Calculated properties

scalar-relativistic r2SCAN gives a single gas-phase pair of neutral Sr atoms (most stable electronic state found within the spin-unrestricted approach) a 2M_S at R = 0.8 Å of 0.00, a 2M_S at R = 0.9 Å of 2, a 2M_S at R = 1 Å of 0.00, a 2M_S at R = 1.1 Å of 2, a 2M_S at R = 1.5 Å of 2 and a 2M_S at R = 1.6 Å of 2. scalar-relativistic ωB97M-V gives an isolated pair of neutral Rh and Os atoms (lowest electronic state found, spin-unrestricted) (remark: unlike r2SCAN's) a 2M_S at R = 0.8 Å of 5 and a 2M_S at R = 1.8 Å of 1. scalar-relativistic MP2 predicts that a pair of neutral K and I atoms in vacuum (most stable electronic state found within the spin-unrestricted approach) (remark: unlike r2SCAN's) has a 2M_S at R = 1.3 Å of 0.00. scalar-relativistic r2SCAN predicts that a pair of neutral P and Ni atoms in vacuum (most stable electronic state found within the spin-unrestricted approach) has a 2M_S at R = 0.6 Å of 1, a 2M_S at R = 0.7 Å of 1, a 2M_S at R = 0.8 Å of 3, a 2M_S at R = 0.9 Å of 3, a 2M_S at R = 1 Å of 3 and a 2M_S at R = 1.1 Å of 3.